With r2SCAN+U, we obtain for the Mn2 O6 Ti1 (10-11) surface in #162 (top layer O, then O and Mn) a surface energy of 1.19 J/m².

With DFT (r2SCAN), we obtain for the Ca1 Cu1 S3 Y1 (0 0 1) surface in #63 (top layer a half-occupied layer of CaCuS, then S) a surface energy of 0.64 J/m².

Calculations on the Ba1 Cu1 O7 V2 (1 0 0) surface in #62 (top layer O, then O and V) with DFT (r2SCAN) yield a surface energy of 0.48 J/m².

Calculations on the Co2 Ga3 La3 (2 0 -1) surface in #12 (top layer a half-occupied layer of La, then LaGa) with DFT (r2SCAN) yield a surface energy of 0.95 J/m².

Calculations on a (0001) slab of ScTe (scandium monotelluride) in #194 (top layer a half-occupied layer of Te, then Sc) with DFT (r2SCAN) yield a surface energy of 0.90 J/m².

Calculations on the ordered Ge0.25Si0.75 (1 0 0) surface in #115 (top layer a half-occupied layer of Si, then GeSi) with DFT (r2SCAN) yield a surface energy of 1.72 J/m².

With DFT (r2SCAN), we obtain for the (001) surface of MnSnSb in Fmmm (ending in half a plane of Sn over Sb) a surface energy of 0.50 J/m².

Calculations on the (10-11) surface of CaCu5-type SrCu5 in P6/mmm (ending in half a plane of Cu over Cu and SrCu2) with DFT (r2SCAN) yield a surface energy of 1.23 J/m².

Calculations on the Bi3 In1 O6 (21-34) surface in #148 (top layer O, then O and Bi2O) with DFT (r2SCAN) yield a surface energy of 0.49 J/m².

Calculations on the Ga2 S5 Sr2 (1 0 0) surface in #61 (top layer a half-occupied layer of Sr2S2, then Ga, S, S, Ga, S, Sr2S2, S, Ga, S, S, Ga, Sr2S2 and Ga) with DFT (r2SCAN) yield a surface energy of 0.55 J/m².

Calculations on the Ga1 Ge1 Sb1 (0001) surface in #164 (top layer Ga, then Sb) with r2SCAN+rVV10 yield a surface energy of 1.02 J/m².

With DFT (r2SCAN), we obtain for the (001) surface of Ti3Sn in Cmcm (ending in Ti3Sn over Ti3Sn) a surface energy of 1.61 J/m².